Computed values

formula	space group	system	method	remark	result
2H-phase WSe₂ (P63/mmc) with 2.08% F-for-Se substitution (dopant concentration 6.7×10²⁰ cm⁻³)	-	layered bulk, q = 0 dopants in a periodic supercell, cell fixed at the host r2SCAN+rVV10 lattice, dopant site m, spin-orbit coupling not included	LAK on r2SCAN+rVV10 geometries	not checked against measurements; another form is close in energy, and other methods may prefer it	atom-projected weight of F at the conduction band edge EC 0.7 %; CBM exchange splitting ΔEex (minority − majority) -0.012 eV
an O vacancy with added OH near the interface of nitrided SiO2 on the polar faces of 4H-SiC	-	0.9 Å into the amorphous SiO2 from interface 1, the Si face, (0001), of 4H-SiC against nitrided SiO2	TASK	one site in one model; a metastable level in HSE06; a lower structure may be missing; the same calculation in HSE06 missed its lab check	position of the 0/-1 charge transition level relative to the valence-band maximum of 4H-SiC 2.31 eV
H₂ on N(CH₃)₂-covered, Al-terminated Al₃Ti(110) (N(CH₃)₂ coverage 3.6 nm⁻²)	-	1.4 nm² of surface per periodic cell	rev-vdW-DF2	-	Bader charge on the adsorbate (net) -0.01 e; change in work function due to adsorption 0.00 eV; ω_max of the adsorbate (harmonic) 4244 1/cm
(0001) face of beta-Si₃N₄ with surface densities of 6.0 nm⁻² F and 6.0 nm⁻² NH	-	Al atom (bonded to 3 Cl, and to F of the surface) of intact adsorbed AlCl3, surface coverage 0.67 nm⁻²	r2SCAN+rVV10	-	length of the Al–Cl bond 2.10 Å; adsorbate–substrate bond distance d(Al–F) 1.88 Å; height above the topmost non-hydrogen atom of the adsorbate-free surface 1.9 Å
Zr at the Σ7 (321)[-111] symmetric tilt grain boundary in fcc Cu	-	one solute atom per 0.96 nm²	RPBE	only its sign in r2SCAN was checked against measurements	Rice-Wang strengthening energy per solute atom (positive = strengthening, negative = embrittling), solute in its most stable site on either fracture surface 0.59 eV
boron nitride	-	N knock-on, h-BN structure, bonded to 3 B, 192-atom cell, 0 K, r2SCAN+rVV10 lattice parameters, PKA direction [-0.1 -0.52 0.62 1] in four-index notation, 77° off-bond, 1.2 Å impact parameter on the B atom 3.0 Å ahead, individual trajectory, recoil energy 24.8 eV	RPBE on r2SCAN geometries	not checked against measurements	trajectory maximum of E_pot − E_pot(perfect crystal) 18.71 eV
a-InGaZnO₄ at a low density of 5.24 g/cm³	-	O atom (bonded to 3 In and 1 Zn; 2.56 Å from the defect) at an O vacancy with one H 2.6 Å away (charge -1; as H on metal; the missing O was bonded to 2 In and 2 Zn; the metals nearest to the vacant site are In at 1.6 Å, In at 2.0 Å, Zn at 2.2 Å, Zn at 2.3 Å and Ga at 3.4 Å)	LAK on r2SCAN geometries	such values missed their lab check; a learned potential made the glass; metals trap two of the electrons, and in HSE06 such forms are almost never as stable as charge +1	¹⁷O quadrupole coupling C_Q (eQV_zz/h) 1.85 MHz
4H-silicon carbide	-	carbon-scandium pair (Cᵢ–Sc_Si), Si_k site, net magnetic moment 0 μB when the charge is -1 and 1 μB when it is -2	HISS	such values missed their lab check	Franck–Condon relaxation energy in charge state -1 after a vertical transition from charge state -2 0.54 eV; Huang–Rhys factor for lattice relaxation after the charge-state change -2 → -1, evaluated in charge state -1 8.8; effective mode energy in charge state -1, one-dimensional -1/-2 configuration coordinate 56 meV; Franck–Condon relaxation energy in charge state -2 after a vertical transition from charge state -1 0.51 eV; Huang–Rhys factor for lattice relaxation after the charge-state change -1 → -2, evaluated in charge state -2 8.7; effective mode energy in charge state -2, one-dimensional -1/-2 configuration coordinate 53 meV
titanium nitride	Fm3̄m	osmium diffusion via vacancies, substituting for N, as a complex with a vacant N site	RPBE on r2SCAN geometries	not checked against measurements; activation energies built on it missed their lab check	Em (3D) 2.21 eV; peak energy of the highest impurity–vacancy exchange step, measured from the most strongly bound impurity–vacancy pair 0.48 eV
wurtzite gallium nitride	-	boron-arsenic pair (BGa–AsN), charge +2, atom: N with 1 B at 1.55 Å, 1 As at 2.10 Å and 2 Ga at 2.11 to 2.12 Å, 1.6 Å from the defect	PBEsol ΔSCF on r2SCAN geometries	such values missed their lab check	N 1s core-level shift relative to the perfect crystal 1.60 eV
amorphous mixed oxide of indium, gallium and zinc in the atomic proportions 2:3:1	-	O atom (bonded to 4 In; 3.95 Å from the defect) at interstitial H (charge -1; as a hydroxyl; nearest metals Ga at 2.3 Å, Zn at 2.5 Å, In at 2.6 Å, Ga at 3.1 Å and In at 3.1 Å)	HSE06 on r2SCAN geometries	such values missed their lab check; a learned potential made the glass; metals trap two of the electrons, and in HSE06 such forms are almost never as stable as charge +1; includes a lasting rearrangement of the glass; the sign means little, as η is near 1	¹⁷O quadrupole coupling C_Q (eQV_zz/h) 3.52 MHz
CH2CH2OH adsorbed on Ru(0001) precovered with 1.3 hfac per nm²	-	1.59 nm² cell, hfac: hexafluoroacetylacetonate	r2SCAN+rVV10//rev-vdW-DF2	the same calculation in rev-vdW-DF2 missed its lab check on clean surfaces	formation energy referenced to gas-phase CH₄, H₂O and H₂ 0.82 eV